Computed values

Calculations on the (110) facet of Sr4Mg3 (I4/mmm) (slab thickness = 8.6 Å) with PBEsol yield a surface formation energy of 0.46 J/m^2.
With r²SCAN, we obtain for the (11-20) facet of Ru2Ir2CuAl3 (R-3m) (slab thickness = 4.2 Å) an avg. NN distance rNN of 2.453 Å, a vertical distance between the film's topmost and bottommost nuclei of 3.161 Å and a minimum nearest-neighbour distance of 2.293 Å.
With vdW-DF2, we obtain for Ni6In2Sn3Sb (Pmm2) an E_form of -0.04 eV/atom.
With PET-MAD-S 1.6 (machine-learned potential), we obtain for Hf5Zn2Al (Fmmm) an average volume per atom of 18.9 A^3/atom.
With r2SCAN+rVV10, we obtain for the (10-10) facet of W2Co3Ni3 (R32) (slab thickness = 5.8 Å) (remark: doubtful: it includes the strain energy of another functional's geometry) a surface formation energy of 2.92 J/m^2.
Calculations on the (110) surface of Ca5PdAu4 (P4/mmm) (10.0 Å film) with PBEsol yield a surface formation energy of 0.73 J/m^2.
Calculations on calcium hydride (Fm-3m) with r²SCAN yield an optical absorption threshold at 10 per micron of 3.881 eV, a reflectance at 589 nm of 11.29 %, a real refractive index (589 nm) of 2.012, an imaginary refractive index (589 nm) of 0.000, a real refractive index (193 nm) of 1.686 and an imaginary refractive index (193 nm) of 0.705.
Calculations on the (100) surface of Mg2CdS2Se (Cmc21) (12.3 Å film) with r2SCAN+D4 yield an electron affinity χ of 3.31 eV.
With PBEsol, we obtain for neutral antisite Sb on the Hf sublattice in Hf3Ti7Ga3Sb3 (P-62m) (cell size N_atoms = 32) a density of states N(E) averaged over approximately EF ± 0.4 eV of 0.817 states/eV per atom.
With r2SCAN+SOC, we obtain for the (010) facet of Ba2HgPSb (P2_1/m) (slab thickness = 11.7 Å) a valence band maximum below the vacuum level of 3.69 eV.
With r²SCAN, we obtain for the (010) facet of LaYPd2In4 (Amm2) (slab thickness = 11.4 Å) (remark: doubtful) a density of states N(E) averaged over approximately EF ± 0.2 eV of 0.504 states/eV per atom.
Calculations on the (100) facet of UIr2Si2 (P4/nmm) (slab thickness = 8.1 Å) with r²SCAN (remark: not the ground state) yield a density of states N(E) averaged over approximately EF ± 0.2 eV of 0.756 states/eV per atom, a spin polarization around the Fermi energy of 32.30 % and a highest spin moment of any atom of 2.375 Bohr magnetons.